amorphous SiO2 with an areal fluorine density of 4.1 atoms/nm², etch step (*O)SiF3 + COF2(g) → *OCOF + SiF4(g) (COF2 breaking the last Si-O back bond; once the site has reacted with 2 HF), Si site with initial Si-F bond lengths of 1.56, 1.57 and 1.57 Å and Si-O of 1.60 Å, cleavage of the 1.60 Å bond, 1.45 nm² surface cell | transition-state theory on rev-vdW-DF2//r2SCAN+rVV10 (remark: r2SCAN+rVV10 missed its lab check on barriers; one patch of a glass that a learned potential made; one site of one small amorphous model; the surface is metastable, as it has a lower form) | log10 of the rate of crossing the barrier in s⁻¹ (from the gas at 1 Torr, per free site, 25 °C): -33.8 | log10 of the rate of crossing the barrier in s⁻¹ (from the gas at 1 Torr, per free site, 250 °C): -19.5 | log10 of the rate of crossing the barrier in s⁻¹ (from the gas at 1 Torr, per free site, 600 °C): -11.8 | log10 of the rate constant of crossing the barrier in s⁻¹ (from the adsorbed state, 25 °C): -27.3 | log10 of the rate constant of crossing the barrier in s⁻¹ (from the adsorbed state, 250 °C): -11.3 | log10 of the rate constant of crossing the barrier in s⁻¹ (from the adsorbed state, 600 °C): -2.8